DFT results

beta-gallia, Zn–Li complex (Zn_Ga–Li_i), charge +1, spin 1/2, on the Ga site with 4 O at a mean 1.84 Å, about C1 symmetry, nucleus: Zn with 4 O at 1.85 to 2.02 Å and 1 Li at 2.27 Å, part of the defect, 1.92 Å from the atom with the most spin
functional: PBEsol on HSE06 geometries
remark: the isotropic part lacks core polarization
isotropic ⁶⁷Zn hyperfine coupling a: -12.6 MHz
axial ⁶⁷Zn hyperfine coupling b (A∥ = a + 2b): -1.75 MHz